Calculated properties

| Formula | System | Method | Remark | O 1s core ionization energy (relative to the vacuum level of the surface with no adsorbate, calibrated using one experimental peak) [eV] | O 1s core-level shift with respect to the substrate line [eV] | Initial-state term of ΔEB(O 1s) relative to the substrate line [eV] | O 1s final-state shift vs. the substrate line [eV] |
|---|---|---|---|---|---|---|---|
| hydroxylated monoclinic HfO2(001) surface (7.6 bridging OH/nm²) | surface O atom (bonded to 2 Hf, and to Al of the adsorbate; 0.6 Å below the adsorbate-free surface's top heavy atom) beside the adsorbed product of the step O-H* + AlMe2Cl → O-AlMeCl* + CH4, surface coverage 0.95 nm⁻² | r2SCAN ΔSCF on r2SCAN+rVV10 geometries | its lab check passed, but had no case like this; the product may have lower forms | 535.26 | -0.04 | -0.40 | 0.36 |
| hydroxylated monoclinic ZrO2(-111), with 4.5 bridging OH per nm² | surface O atom (bonded to H and Zr, and to Sn of the adsorbate; accepting an H bond from O; 0.4 Å above the adsorbate-free surface's top heavy atom) beside intact adsorbed Sn(NMe2)4, coverage 0.75 per nm² | r2SCAN ΔSCF on r2SCAN+rVV10 geometries | its lab check passed, but had no case like this; a bond of the surface opens | 536.11 | 1.45 | 0.66 | 0.79 |